Simulation summary

We ran PBEsol on RbICl(100) in P-1 (13.7 Å film) and found that its IP is 5.30 eV.
We ran BEEF-vdW on Sn4IrNi3La2 in C222 and found that its D(E) averaged from about 0.4 eV below to about 0.4 eV above EF is 0.659 states/eV per atom.